Calculated properties

Within DFT (PBEsol), a tetragonal Ba$_2$S$_3$(110) slab (space group I4$_1$md) (6.2 Å film) is found to have an ionization potential (IP) of 4.03 eV.